HSE06 predicts that Cs2RbPF6 (space group Fm-3m) (cell parameters taken from Cs2RbAsF6) has a softest optical mode frequency at q = 0 (negative if unstable) of -240.3 cm-1.

MACE-MPA-0 (machine-learned potential) predicts that ordered Si0.5Ge0.5 (space group P63mc) has a softest optical mode frequency at q = 0 (negative if unstable) of 38.90 cm-1.